compound & symmetry & case & functional & remark & surface formation energy [J/m^2] \\
\hline
Sc$_5$Ru$_4$Au & #123 & (1 1 0) slab, 4.5 Å thick & HSE06 & doubtful: it includes the strain energy of another functional's geometry & 1.9 \\
Co$_2$AgCu & #160 & (11$\bar{2}$0) slab, 6.5 Å thick & r2SCAN+rVV10 & doubtful: it includes the strain energy of another functional's geometry & 1.8 \\
TaNb2Al & P4/mmm & (110) surface, 11.9 Å film & PET-MAD-S 1.6 (machine-learned potential) & - & 2.2 \\
VNi$_3$ & #59 & (0 0 1) slab, 8.7 Å thick & MEAM (force field) & - & 2.0 \\